With r²SCAN, we obtain for an In atom (bonded to 6 O; 3.48 Å from the defect) at an O vacancy (charge +2; the missing O was bonded to 2 In and 1 Ga; nearest metals In at 2.0 Å, In at 2.3 Å, Ga at 2.5 Å, In at 3.1 Å and In at 3.4 Å) in amorphous 2:1:1 indium-gallium-zinc oxide (remark: not checked against measurements; a learned potential made the glass; includes a lasting rearrangement of the glass; without the cell's charged background, about 0.2 eV higher per unit of positive charge; with the core hole its sign may differ) an initial-state In 1s binding-energy shift (relative to its element's mean in the defect-free film) of 0.39 eV and an initial-state In 1s binding-energy shift (relative to the same atom without the defect) of 0.15 eV.
Calculations on Sn(NMe2)4 adsorbed on fluorinated bixbyite Y2O3(111), with 3.1 bridging F per nm² (0.52 intact molecules per nm²) with ωB97M-V//r2SCAN+rVV10 (remark: not checked against measurements) yield an adsorption energy (negative if bound) of -2.44 eV.
With LAK on r2SCAN geometries, we obtain for an O atom (bonded to 1 Ga and 3 Zn; 3.33 Å from the defect) at an O vacancy (charge 0; the missing O was bonded to 1 Ga and 3 Zn; nearest metals Zn at 1.6 Å, Zn at 1.6 Å, Zn at 1.9 Å, Ga at 2.2 Å and Ga at 3.2 Å) in a-GaZnO (Ga:Zn = 1:1) (remark: such values missed their lab check; a learned potential made the glass) a quadrupole coupling C_Q of ¹⁷O of -2.49 MHz.
With PBEsol ΔSCF on r2SCAN+rVV10 geometries, we obtain for a surface F atom (bonded to Al, and to Zr of the adsorbate; 0.1 Å below the adsorbate-free surface's top heavy atom; one of 2 alike) beside intact adsorbed ZrCl4 on (0001)-oriented AlN with three-quarters of a monolayer of fluorine atoms, referenced to the topmost aluminum layer (adsorbed at an areal density of 1.00/nm²) (remark: its lab check passed, but had no case like this; the slab has an unscreened polarization field; the slab's own field lowers the top's lines by roughly 0.55 eV against the substrate's; a bond of the surface opens) a core-level F 1s binding energy (from the vacuum level of the adsorbate-free surface, calibrated to one measured line) of 692.28 eV.
With LAK on r2SCAN geometries, we obtain for a Ga atom (bonded to 5 O; 3.77 Å from the defect) at an O vacancy (charge 0; the missing O was bonded to 3 Ga; nearest metals Ga at 1.6 Å, Ga at 1.6 Å, Ga at 2.7 Å, Ga at 3.1 Å and Ga at 3.6 Å) in amorphous Ga2O3 (remark: such values missed their lab check; a learned potential made the glass; the sign means little, as η is near 1) a quadrupole coupling C_Q of ⁷¹Ga of -9.5 MHz.
Calculations on an H atom (of a hydroxyl; nearest O at 0.968 and 2.14 Å; its O has Zn at 2.05 Å (which has 4 O), In at 2.16 Å (4 O)) at interstitial H (charge -1; as a hydroxyl; nearest metals Zn at 2.4 Å, Zn at 2.5 Å, In at 2.6 Å, Ga at 2.9 Å and Ga at 3.3 Å) in amorphous 2:3:1 indium-gallium-zinc oxide with LAK on r2SCAN geometries (remark: such values missed their lab check, which had only other elements; a learned potential made the glass; metals trap two of the electrons, and in HSE06 such forms are almost never as stable as charge +1; includes a lasting rearrangement of the glass) yield a quadrupole coupling C_Q of ²H of 0.294 MHz and a field-gradient asymmetry η of 0.01.
With r2SCAN+rVV10, we obtain for one He atom in borosilicate glass with four B to 15 Si (modelled as Si30B8O72) (at one cell's lowest site, centred 3.21 Å from the nearest atom of the undisturbed glass, closest contact He to O 3.21 Å, at rest) (remark: the glass is a bond-switching model) a Bader charge of He of 0.00 e, a largest displacement of an atom of the glass of 0.01 Å and a strain energy of the glass of 0.00 eV.
With HSE06 ΔSCF on r2SCAN+rVV10 geometries, we obtain for a Cl atom (bonded to Zr of the surface) of intact adsorbed Si2Cl6 on hydroxyl-covered monoclinic ZrO2(-111) with a bridging OH density of 4.5 × 10¹⁴ cm⁻² (adsorbed at an areal density of 0.75/nm²) (remark: not checked against measurements; partly dissociated, with a bond stretched by over 18%; a bond of the surface opens) a core-level Cl 2p3/2 binding-energy shift (relative to Cl bonded to Si in gaseous Si2Cl6) of -3.32 eV.
Calculations on Mo on Al's site in NbAl3 (space group I4/mmm) (the lowest of the inequivalent sites) with optB86b-vdW on r2SCAN geometries (remark: not checked against measurements) yield a solution energy (against bulk Mo and bulk Al) of 2.03 eV.
With ωB97M(2) with measured sublimation enthalpies, we obtain for MoBr4(g) + 3/2 H2(g) → Mo(s) + 1/2 Br2(g) + 3 HBr(g) (remark: the same calculation in ωB97M-V missed its lab check) a reaction enthalpy at 298 K of 0.70 eV.
With PBE0-D3(BJ)/SMD//B3LYP-D4, we obtain for Si–N bond cleavage in the silicon nitride cluster model Si(NH2)(OH)2-NH2 by HF with HCl in aqueous solution (3 additional explicit solvent waters, etchant standard state 1 mol/L, etchant pieces together from the start, second alternative route, associative) (remark: this method missed its lab check; ωB97M-V's Si-N barriers are far below those from measured etch rates) a Gibbs energy barrier at 25 °C (largest rise from the reactants or any minimum reached first) of 51.8 kJ/mol.
Calculations on a Zn atom (bonded to 4 O; 3.48 Å from the defect) at interstitial H (charge -1; as H on metal; nearest metals Zn at 1.7 Å, In at 1.9 Å, Zn at 2.2 Å, Zn at 3.3 Å and Zn at 3.3 Å) in amorphous 5:1:6 indium-gallium-zinc oxide with r²SCAN (remark: such values missed their lab check; a learned potential made the glass; usually not the lowest form at this charge) yield a quadrupole coupling C_Q of ⁶⁷Zn of 21.5 MHz and a field-gradient asymmetry η of 0.34.